Compound, Space group, System, Theory, Remark, Result
Au8CuGe2, "C2/m, No. 12", "Cu_Ge^0, 33-atom host supercell", WC, -, electronic density of states near the Fermi level (within about 0.4 eV) 0.292 states/eV per atom
ordered Hf0.75Ti0.25Al2, "R3m, No. 160", "Zr_Ti, 1 of 4 replaced", r²SCAN, -, electronic density of states near the Fermi level (within about 0.4 eV) 0.352 states/eV per atom
ScWF6, Fm-3m, "Ta substituting for W, 1 in 4", BEEF-vdW, "doubtful: a missing or small moment may come from starting with too little spin, or none", electronic density of states near the Fermi level (within about 0.4 eV) 0.934 states/eV per atom
FeB, "Cmcm, No. 63", "Li_Fe, 1 of 12 replaced", mBEEF, -, electronic density of states near the Fermi level (within about 0.4 eV) 0.436 states/eV per atom; degree of spin polarisation around EF -40.09 %; net μ_spin per cell 19.31 μ_B; max. atomic spin moment ms 2.076 μ_B
Mg2Ni3In, P63/mmc, -, HISS, -, electronic density of states near the Fermi level (within about 0.4 eV) 0.372 states/eV per atom
Hf2VC3, I4/mmm, "P substituting for C (next to 2 Hf and 4 V), 1 in 15", GGA-PBEsol, -, electronic density of states near the Fermi level (within about 0.4 eV) 0.338 states/eV per atom
La6ZrO12, "R-3, No. 148", "v_O^0 (next to 4 La), 38-atom host supercell", r²SCAN, -, electronic density of states near the Fermi level (within about 0.4 eV) 0.883 states/eV per atom
Hf2TiRh2NiAl3, "Amm2, No. 38", "Pb_Al (10-fold site), 1 of 9 replaced", v2-sregTM, -, electronic density of states near the Fermi level (within about 0.4 eV) 0.473 states/eV per atom
Pt5P2, "C2/c, No. 15", -, HSE, -, electronic density of states near the Fermi level (within about 0.4 eV) 0.296 states/eV per atom
AuBiOS, "Cmme, No. 67", "Mg_Bi, 1 of 8 replaced", HISS, -, electronic density of states near the Fermi level (within about 0.4 eV) 0.095 states/eV per atom
MgRh2NiC, "P4/mmm, No. 123", "Ru_Rh, 1 of 12 replaced", HSE, -, electronic density of states near the Fermi level (within about 0.4 eV) 0.305 states/eV per atom
La6SnP2Se3, "P-1, No. 2", "Te_Se (site 1 of 2), 1 of 9 replaced", r²SCAN, -, electronic density of states near the Fermi level (within about 0.4 eV) 0.358 states/eV per atom
La5GaAl2, "I4/mcm, No. 140", "Sn_Al, 1 of 8 replaced", r2SCAN-L, "doubtful: the cells may differ in a second way, such as a distortion that only some of them made, so their differences needn't come from the stated change", electronic density of states near the Fermi level (within about 0.4 eV) 1.014 states/eV per atom
Ti2Pt3Zn, C2/m, -, HSE12, -, electronic density of states near the Fermi level (within about 0.4 eV) 0.237 states/eV per atom; degree of spin polarisation around EF 5.87 %; max. atomic spin moment ms 0.860 μ_B
CaFe2Ni3, P6/mmm, -, GGA-PBEsol, -, electronic density of states near the Fermi level (within about 0.4 eV) 0.807 states/eV per atom; degree of spin polarisation around EF -58.63 %; max. atomic spin moment ms 2.700 μ_B
Hf4Nb3WC6, "P1, No. 1", -, GGA-PBEsol, -, electronic density of states near the Fermi level (within about 0.4 eV) 0.341 states/eV per atom; ΔE_mix vs. C2/m Hf2W2C3 and C2/m Hf2Nb2C3 -2.824 meV per atom
Ca2Pt4CuGe3, "P-4m2, No. 115", "v_Ge^0 (5-fold site), 30-atom host supercell", r2SCAN-L, -, electronic density of states near the Fermi level (within about 0.4 eV) 0.482 states/eV per atom
Ru3CuAl6, "Amm2, No. 38", "Al_Ru^0 (next to 9 Al, 4 Cu and 1 Ru), 30-atom host supercell", vdW-DF3-opt2, -, electronic density of states near the Fermi level (within about 0.4 eV) 0.274 states/eV per atom
Ta2Rh3, "Fdd2, No. 43", "O_i^0, 30-atom host supercell", SOGGA, -, electronic density of states near the Fermi level (within about 0.4 eV) 0.630 states/eV per atom
Ba2CuGa7, "Cmm2, No. 35", -, GGA-PBEsol, doubtful, electronic density of states near the Fermi level (within about 0.4 eV) 0.345 states/eV per atom
Nb2RuCo3, P63/mmc, -, GGA-PBEsol, -, electronic density of states near the Fermi level (within about 0.4 eV) 1.286 states/eV per atom; degree of spin polarisation around EF -3.53 %; shear modulus (VRH average) 101.3 GPa; isotropic Young's modulus in the Voigt–Reuss–Hill (VRH) scheme 269.3 GPa; elastic stiffness constant C11 430.5 GPa; elastic stiffness constant C12 188.3 GPa
Ta4Ir5, "I4/mmm, No. 139", "Pd_Ir (next to 6 Ir and 6 Ta), 1 of 15 replaced", GGA-PBEsol, -, electronic density of states near the Fermi level (within about 0.4 eV) 0.677 states/eV per atom
AuAl, "Pnma, No. 62", "Ga_Au, 12.5% Ga doping", LDA, "doubtful: the cells may differ in a second way, such as a distortion that only some of them made, so their differences needn't come from the stated change", electronic density of states near the Fermi level (within about 0.4 eV) 0.252 states/eV per atom
Ta3ReSe8, "Imm2, No. 44", "v_Se^0 (site 1 of 4), 24-atom host supercell", r2SCAN+rVV10, -, electronic density of states near the Fermi level (within about 0.4 eV) 0.436 states/eV per atom
V7Rh, "Im-3m, No. 229", "Ru_Rh, 1 of 4 replaced", r²SCAN, -, electronic density of states near the Fermi level (within about 0.4 eV) 1.216 states/eV per atom
V3Mo5N8, "P-3m1, No. 164", "O_N (next to 3 Mo and 3 V), 1 of 16 replaced", r²SCAN, -, electronic density of states near the Fermi level (within about 0.4 eV) 0.449 states/eV per atom
LaPt2Zn2, "P4/mmm, No. 123", -, rev-vdW-DF2, -, electronic density of states near the Fermi level (within about 0.4 eV) 0.461 states/eV per atom
In2PSb, P-1, "Te substituting for P (6-fold site), 1 in 9", HSE, -, electronic density of states near the Fermi level (within about 0.4 eV) 0.251 states/eV per atom
Ca2MgPd3Sb4, P-4m2, "neutral Sb vacancy (site 1 of 3), 30-atom cell", GAM, -, electronic density of states near the Fermi level (within about 0.4 eV) 0.399 states/eV per atom
Hf4ZnGa, "P4/mcc, No. 124", -, HSE03, -, electronic density of states near the Fermi level (within about 0.4 eV) 0.921 states/eV per atom
Ti4Ni2P3, "Amm2, No. 38", "vanadium at the titanium position (site 1 of 3), 1 of 16 replaced", GGA-PBEsol, -, electronic density of states near the Fermi level (within about 0.4 eV) 0.589 states/eV per atom
Au6AgSn8, R-3, -, HSE, -, electronic density of states near the Fermi level (within about 0.4 eV) 0.345 states/eV per atom